Simulation summary

## RbGeBrI2 [Cm], +2.4% uniaxial strain along [001]
PBEsol results
hole mass (harmonic mean over directions): 0.144 m_e
energy relative to the unstrained cell: 1.163 meV/atom
uniaxial stress, positive in tension: 0.436 GPa

## CdSnO3 (cadmium metastannate) [R32]
PBE results
remark: doubtful
hole mass (harmonic mean over directions): 1.792 m_e

## GaAlO3 [R3m]
WC results
hole mass (harmonic mean over directions): 0.767 m_e

## YAlBN3 [P3m1]
PBE results
hole mass (harmonic mean over directions): 0.834 m_e

## GaAl3N4 [Cm]
r2SCAN results
hole mass (harmonic mean over directions): 0.736 m_e

## AlTaO4 (aluminum tantalate) [P-4m2], under an applied pressure of 16 GPa
r2SCAN results
remark: doubtful
hole mass (harmonic mean over directions): 1.112 m_e

## Sr2InVO6 [Fm-3m]
PBEsol results
remark: doubtful
hole mass (harmonic mean over directions): 1.169 m_e

## Sr3HfTi2O9 [P4/mmm], under an applied pressure of 5 GPa
PBEsol results
hole mass (harmonic mean over directions): 1.214 m_e

## YF3 [Pm-3m]
LDA results
remark: doubtful
hole mass (harmonic mean over directions): 4.010 m_e

## SnSiO4 [P2]
LDA results
remark: doubtful
hole mass (harmonic mean over directions): 4.981 m_e

## Mg2CdCaTe4 [Cm]
PBEsol results
remark: doubtful
hole mass (harmonic mean over directions): 0.612 m_e

## TiS2 (titanium disulfide) [I-42d]
PBEsol results
remark: doubtful
hole mass (harmonic mean over directions): 3.228 m_e

## CsMgBiH6 [P3m1]
r2SCAN results
hole mass (harmonic mean over directions): 1.950 m_e

## BiSBr (bismuth sulfobromide), 2D sheet, both in-plane lattice constants changed by +0.75%
PBEsol results
remark: doubtful
hole mass (harmonic mean over directions): 0.279 m_e

## Al4Te2SeS [Cm]
PBE+D3(BJ) results
hole mass (harmonic mean over directions): 0.391 m_e
shear modulus (Hill average): 15.50 GPa
Young's modulus (Hill average): 39.22 GPa
Poisson's ratio (Hill average): 0.266

## KSbN2O8 [R-3]
PBE results
hole mass (harmonic mean over directions): 2.502 m_e

## InGaO3 II, under biaxial strain of -1% in the (0001) plane
mBJ results
remark: doubtful
hole mass (harmonic mean over directions): 2.056 m_e

## WMoS4 [P-6m2], +2% uniaxial strain along [11-20]
PBE results
hole mass (harmonic mean over directions): 0.639 m_e

## SrHfO3 (strontium hafnate) [Amm2]
PBEsol results
remark: doubtful
hole mass (harmonic mean over directions): 1.154 m_e

## α-Cs3Sb2Cl9 [P321], -0.75% biaxial strain in the (11-20) plane
BLYP results
hole mass (harmonic mean over directions): 0.999 m_e

## LuScSi2O7 [C2], +3.6% biaxial strain in the (100) plane
r2SCAN results
remark: doubtful
hole mass (harmonic mean over directions): 3.731 m_e

## Ba3ZrTi2O9 [Amm2]
WC results
hole mass (harmonic mean over directions): 1.450 m_e

## LaSi2NbO8 [I-4m2]
LDA results
remark: doubtful
hole mass (harmonic mean over directions): 1.250 m_e

## Sr2MgGe2O7 [P-42_1m], uniaxial ε_[001] = +1%, ε⊥ = 0
PBE results
remark: doubtful
hole mass (harmonic mean over directions): 5.682 m_e